{"formula": "ordered Hf0.5Ti0.5O2", "sg": "I-4m2, tetragonal", "case": "+2% uniaxial strain parallel to [001]", "xc": "GGA-PBEsol", "elastic strain energy [meV per atom]": 1.817, "stress along the uniaxial loading direction (positive for tension) [GPa]": 2.483}
{"formula": "Ag3Cu3Sn2", "sg": "Pm", "xc": "GGA-PBEsol", "formation energy [eV per atom]": 0.02}
{"formula": "Pd6Si2Ge", "sg": "P-62c, hexagonal", "xc": "revTPSS", "remark": "doubtful: it includes the strain energy of another functional's geometry", "formation energy [eV per atom]": -0.72}
{"formula": "CaAuAs (calcium gold arsenide)", "sg": "P63/mmc, hexagonal", "case": "+2% (10-10) biaxial strain", "xc": "vdW-DF-cx", "remark": "without LO-TO splitting", "highest Γ-point phonon frequency [cm⁻¹]": 217}
{"formula": "Pb2Si2CGe3", "sg": "Amm2, orthorhombic", "xc": "PET-OMat-S (machine-learned potential)", "min. optical phonon freq. at Γ (imag. as negative) [cm⁻¹]": 15.45}
{"formula": "BaAl2ZrO6 (barium aluminum zirconium oxide)", "sg": "P4/mmm, tetragonal", "xc": "WC", "formation energy [eV per atom]": -2.95}
{"formula": "MoAl3", "sg": "I4/mmm", "xc": "PET-MAD-S 1.6 (machine-learned potential)", "formation energy [eV per atom]": -0.32}
{"formula": "EuRu4P2", "sg": "P42/mnm", "xc": "PBE+U", "net magnetic moment μ [μ_B/atom]": 0.96}